Simulation summary

Calculations on Zr vacancy in BaZrN2 (space group P4/nmm) (in the growth that favours it most) with r2SCAN with HSE06 band edges (remark: further charges may be stable) yield an E_form (E_F at midgap) of 5.22 eV.
Calculations on N_O in delafossite CuGaO2 (space group #166) (in the growth that favours it most) with r2SCAN with HSE06 band edges yield an E_form (E_F at midgap) of 3.01 eV.
With r2SCAN with HSE06 band edges, we obtain for Ca_i in CaIn2O4 (space group #227) (in the growth that favours it most) (remark: further charges may be stable) an E_form (E_F at midgap) of 0.06 eV.
Calculations on Ho on Y's site in Ba2Y2O5 (space group C2/m) (in the growth that favours it most) with r2SCAN with HSE06 band edges yield an E_form (E_F at midgap) of 0.13 eV.
With r2SCAN with HSE06 band edges, we obtain for F_O in Sr2ScGaO5 (space group #46) (site 8c at 0.01 0.75 0.25, in the growth that favours it most) an E_form (E_F at midgap) of -0.18 eV.
With r2SCAN with HSE06 band edges, we obtain for interstitial O in ZrSiO4 (space group I41/amd) (in the growth that favours it most) (remark: further charges may be stable) an E_form (E_F at midgap) of 3.39 eV.
With r2SCAN+rVV10 with HSE06 band edges, we obtain for H_i in AgIn2SbTe2 (space group #36) (in the growth that favours it most) (remark: further charges may be stable) an E_form (E_F at midgap) of 1.20 eV.
With r2SCAN with HSE06 band edges, we obtain for Cd_S in zinc-blende CdS (in the growth that favours it most) an E_form (E_F at midgap) of 1.14 eV.